First-principles data

compound  case  functional  remark  energy of solution per solute atom at the most favorable site with respect to gas-phase N2 [eV]
excess nitrogen atom in a-Mo2C  one supercell, lowest-energy site, neighbors Mo 2.11, Mo 2.12, Mo 2.16, Mo 2.20, Mo 2.26, Mo 2.35 Å, no zero-point energy  r2SCAN  not checked against measurements; a most stable site has a host atom moved to another place, and a lower one may have been missed; a learned potential made the glass  -1.03